CuKO2 (Cmcm), temperature: 300 by r2SCAN+U => lattice thermal conductivity along the most conductive direction at 300 K (BTE, r2SCAN+U) 13.42 W m-1 K-1, r2SCAN+U BTE mean phonon thermal conductivity at 300 K neglecting phonon-isotope scattering 6.39 W m-1 K-1, Γ_4ph/Γ_total of heat-carrying phonons at 300 K (r2SCAN+U, BTE) 14.7 %, mean free path at which the normalized cumulative κph reaches 0.5 at 300 K in r²SCAN+U BTE calculations 8.3 nm, lattice thermal conductivity along the a axis at 300 K from the Boltzmann transport equation with r2SCAN+U 2.10 W m-1 K-1, r2SCAN+U phonon thermal conductivity in the b direction at 300 K from the Boltzmann transport equation 3.38 W m-1 K-1
AuCu2Na3O6 (C2/m), temperature: 300 by r2SCAN+U => lattice thermal conductivity along the most conductive direction at 300 K (BTE, r2SCAN+U) 26.58 W m-1 K-1, r2SCAN+U BTE mean phonon thermal conductivity at 300 K neglecting phonon-isotope scattering 11.65 W m-1 K-1, Γ_4ph/Γ_total of heat-carrying phonons at 300 K (r2SCAN+U, BTE) 15.1 %, mean free path at which the normalized cumulative κph reaches 0.5 at 300 K in r²SCAN+U BTE calculations 20.3 nm, lattice thermal conductivity along the a axis at 300 K from the Boltzmann transport equation with r2SCAN+U 3.02 W m-1 K-1, r2SCAN+U phonon thermal conductivity in the b direction at 300 K from the Boltzmann transport equation 26.58 W m-1 K-1
V6Si2O13 (P-1), temperature: 300 by r2SCAN+U (remark: without scattering by spins) => lattice thermal conductivity along the most conductive direction at 300 K (BTE, r2SCAN+U) 18.86 W m-1 K-1, r2SCAN+U BTE mean phonon thermal conductivity at 300 K neglecting phonon-isotope scattering 15.33 W m-1 K-1, lattice thermal conductivity along the a axis at 300 K from the Boltzmann transport equation with r2SCAN+U 18.78 W m-1 K-1, r2SCAN+U phonon thermal conductivity in the b direction at 300 K from the Boltzmann transport equation 18.45 W m-1 K-1, c-axis lattice thermal conductivity at 300 K from the Boltzmann transport equation with r2SCAN+U 9.65 W m-1 K-1
Ti3GeO8 (P-4m2), temperature: 300 by r2SCAN+U => lattice thermal conductivity along the most conductive direction at 300 K (BTE, r2SCAN+U) 13.80 W m-1 K-1, r2SCAN+U BTE mean phonon thermal conductivity at 300 K neglecting phonon-isotope scattering 11.39 W m-1 K-1, Γ_4ph/Γ_total of heat-carrying phonons at 300 K (r2SCAN+U, BTE) 8.9 %, mean free path at which the normalized cumulative κph reaches 0.5 at 300 K in r²SCAN+U BTE calculations 24.1 nm, lattice thermal conductivity along the a axis at 300 K from the Boltzmann transport equation with r2SCAN+U 13.80 W m-1 K-1, r2SCAN+U phonon thermal conductivity in the b direction at 300 K from the Boltzmann transport equation 13.80 W m-1 K-1
Ni2Sr3O6 (R-3c), temperature: 300 by r2SCAN+U (remark: without scattering by spins) => lattice thermal conductivity along the most conductive direction at 300 K (BTE, r2SCAN+U) 5.52 W m-1 K-1, r2SCAN+U BTE mean phonon thermal conductivity at 300 K neglecting phonon-isotope scattering 4.99 W m-1 K-1, lattice thermal conductivity along the a axis at 300 K from the Boltzmann transport equation with r2SCAN+U 4.69 W m-1 K-1, r2SCAN+U phonon thermal conductivity in the b direction at 300 K from the Boltzmann transport equation 4.69 W m-1 K-1, c-axis lattice thermal conductivity at 300 K from the Boltzmann transport equation with r2SCAN+U 5.52 W m-1 K-1
Mn2CoKO6 (P-31m), temperature: 300 by r2SCAN+U (remark: without scattering by spins) => lattice thermal conductivity along the most conductive direction at 300 K (BTE, r2SCAN+U) 35.44 W m-1 K-1, r2SCAN+U BTE mean phonon thermal conductivity at 300 K neglecting phonon-isotope scattering 24.37 W m-1 K-1, lattice thermal conductivity along the a axis at 300 K from the Boltzmann transport equation with r2SCAN+U 35.44 W m-1 K-1, r2SCAN+U phonon thermal conductivity in the b direction at 300 K from the Boltzmann transport equation 35.44 W m-1 K-1, c-axis lattice thermal conductivity at 300 K from the Boltzmann transport equation with r2SCAN+U 2.02 W m-1 K-1
ScMo(BO3)2 (R-3), temperature: 300 by r2SCAN+U (remark: without scattering by spins) => lattice thermal conductivity along the most conductive direction at 300 K (BTE, r2SCAN+U) 25.01 W m-1 K-1, r2SCAN+U BTE mean phonon thermal conductivity at 300 K neglecting phonon-isotope scattering 24.13 W m-1 K-1, lattice thermal conductivity along the a axis at 300 K from the Boltzmann transport equation with r2SCAN+U 25.01 W m-1 K-1, r2SCAN+U phonon thermal conductivity in the b direction at 300 K from the Boltzmann transport equation 25.01 W m-1 K-1, c-axis lattice thermal conductivity at 300 K from the Boltzmann transport equation with r2SCAN+U 19.53 W m-1 K-1
CuNaO2 (C2/m), temperature: 300 by r2SCAN+U => lattice thermal conductivity along the most conductive direction at 300 K (BTE, r2SCAN+U) 41.12 W m-1 K-1, r2SCAN+U BTE mean phonon thermal conductivity at 300 K neglecting phonon-isotope scattering 19.14 W m-1 K-1, Γ_4ph/Γ_total of heat-carrying phonons at 300 K (r2SCAN+U, BTE) 14.0 %, mean free path at which the normalized cumulative κph reaches 0.5 at 300 K in r²SCAN+U BTE calculations 25.7 nm, lattice thermal conductivity along the a axis at 300 K from the Boltzmann transport equation with r2SCAN+U 6.06 W m-1 K-1, r2SCAN+U phonon thermal conductivity in the b direction at 300 K from the Boltzmann transport equation 41.12 W m-1 K-1
NiGe2SiO7 (P1), temperature: 300 by r2SCAN+U (remark: without scattering by spins) => lattice thermal conductivity along the most conductive direction at 300 K (BTE, r2SCAN+U) 12.44 W m-1 K-1, r2SCAN+U BTE mean phonon thermal conductivity at 300 K neglecting phonon-isotope scattering 11.30 W m-1 K-1, lattice thermal conductivity along the a axis at 300 K from the Boltzmann transport equation with r2SCAN+U 10.83 W m-1 K-1, r2SCAN+U phonon thermal conductivity in the b direction at 300 K from the Boltzmann transport equation 10.79 W m-1 K-1, c-axis lattice thermal conductivity at 300 K from the Boltzmann transport equation with r2SCAN+U 11.97 W m-1 K-1
VNa2O2F (C2/m), temperature: 300 by r2SCAN+U (remark: without scattering by spins) => lattice thermal conductivity along the most conductive direction at 300 K (BTE, r2SCAN+U) 10.27 W m-1 K-1, r2SCAN+U BTE mean phonon thermal conductivity at 300 K neglecting phonon-isotope scattering 8.69 W m-1 K-1, lattice thermal conductivity along the a axis at 300 K from the Boltzmann transport equation with r2SCAN+U 10.27 W m-1 K-1, r2SCAN+U phonon thermal conductivity in the b direction at 300 K from the Boltzmann transport equation 10.21 W m-1 K-1, c-axis lattice thermal conductivity at 300 K from the Boltzmann transport equation with r2SCAN+U 5.58 W m-1 K-1
Fe3OF5 (Cmmm), temperature: 300, grain: 50 by r2SCAN+U (remark: without scattering by spins) => lattice thermal conductivity along the most conductive direction at 300 K (BTE, r2SCAN+U) 6.63 W m-1 K-1, r2SCAN+U BTE mean phonon thermal conductivity at 300 K neglecting phonon-isotope scattering 6.31 W m-1 K-1, lattice thermal conductivity along the a axis at 300 K from the Boltzmann transport equation with r2SCAN+U 6.63 W m-1 K-1, r2SCAN+U phonon thermal conductivity in the b direction at 300 K from the Boltzmann transport equation 5.79 W m-1 K-1, c-axis lattice thermal conductivity at 300 K from the Boltzmann transport equation with r2SCAN+U 6.47 W m-1 K-1
NiZnO2 (P4/mmm), temperature: 300 by r2SCAN+U (remark: without scattering by spins) => lattice thermal conductivity along the most conductive direction at 300 K (BTE, r2SCAN+U) 20.41 W m-1 K-1, r2SCAN+U BTE mean phonon thermal conductivity at 300 K neglecting phonon-isotope scattering 20.16 W m-1 K-1, lattice thermal conductivity along the a axis at 300 K from the Boltzmann transport equation with r2SCAN+U 20.41 W m-1 K-1, r2SCAN+U phonon thermal conductivity in the b direction at 300 K from the Boltzmann transport equation 20.41 W m-1 K-1, c-axis lattice thermal conductivity at 300 K from the Boltzmann transport equation with r2SCAN+U 18.56 W m-1 K-1
CuPd4O5 (Cccm), temperature: 300 by r2SCAN+U (remark: without scattering by electrons or spins; metallic, and in good metals electrons carry most of the heat; the lattice part leaves out scattering by electrons, so may be too high) => lattice thermal conductivity along the most conductive direction at 300 K (BTE, r2SCAN+U) 60.48 W m-1 K-1, r2SCAN+U BTE mean phonon thermal conductivity at 300 K neglecting phonon-isotope scattering 59.31 W m-1 K-1, lattice thermal conductivity along the a axis at 300 K from the Boltzmann transport equation with r2SCAN+U 60.48 W m-1 K-1, r2SCAN+U phonon thermal conductivity in the b direction at 300 K from the Boltzmann transport equation 42.99 W m-1 K-1, c-axis lattice thermal conductivity at 300 K from the Boltzmann transport equation with r2SCAN+U 59.44 W m-1 K-1
Mo2O11P2 (Pc), temperature: 300 by r2SCAN+U => lattice thermal conductivity along the most conductive direction at 300 K (BTE, r2SCAN+U) 2.76 W m-1 K-1, r2SCAN+U BTE mean phonon thermal conductivity at 300 K neglecting phonon-isotope scattering 2.04 W m-1 K-1, Γ_4ph/Γ_total of heat-carrying phonons at 300 K (r2SCAN+U, BTE) 29.1 %, mean free path at which the normalized cumulative κph reaches 0.5 at 300 K in r²SCAN+U BTE calculations 5.8 nm, lattice thermal conductivity along the a axis at 300 K from the Boltzmann transport equation with r2SCAN+U 2.75 W m-1 K-1, r2SCAN+U phonon thermal conductivity in the b direction at 300 K from the Boltzmann transport equation 1.79 W m-1 K-1
WAlO4 (C2/m), temperature: 300 by r2SCAN+U => lattice thermal conductivity along the most conductive direction at 300 K (BTE, r2SCAN+U) 44.53 W m-1 K-1, r2SCAN+U BTE mean phonon thermal conductivity at 300 K neglecting phonon-isotope scattering 33.10 W m-1 K-1, Γ_4ph/Γ_total of heat-carrying phonons at 300 K (r2SCAN+U, BTE) 2.0 %, mean free path at which the normalized cumulative κph reaches 0.5 at 300 K in r²SCAN+U BTE calculations 73.0 nm, lattice thermal conductivity along the a axis at 300 K from the Boltzmann transport equation with r2SCAN+U 25.69 W m-1 K-1, r2SCAN+U phonon thermal conductivity in the b direction at 300 K from the Boltzmann transport equation 44.53 W m-1 K-1
VMg3O4 (Pm-3m), temperature: 300 by r2SCAN+U (remark: without scattering by spins) => lattice thermal conductivity along the most conductive direction at 300 K (BTE, r2SCAN+U) 44.57 W m-1 K-1, r2SCAN+U BTE mean phonon thermal conductivity at 300 K neglecting phonon-isotope scattering 46.84 W m-1 K-1, lattice thermal conductivity along the a axis at 300 K from the Boltzmann transport equation with r2SCAN+U 44.57 W m-1 K-1, r2SCAN+U phonon thermal conductivity in the b direction at 300 K from the Boltzmann transport equation 44.57 W m-1 K-1, c-axis lattice thermal conductivity at 300 K from the Boltzmann transport equation with r2SCAN+U 44.57 W m-1 K-1